Computed values

Within B3LYP-D4/C-PCM with 12 explicit outer waters, aqueous [Sr(HSO4)(H2O)7]⁺ (square antiprismatic, singlet, ligand bound by 1 sulfuryl O, protonated at sulfuryl O; ligand, in any protonation state: sulfate) is found to have a mean Sr–O distance to the ligand's sulphuryl O of 2.641 Å, a mean bond length ⟨Sr–Ow⟩ of 2.661 Å, a number of hydrogen bonds donated to outer-sphere water molecules of 10 and a number of hydrogen bonds accepted from outer-sphere water molecules of 7.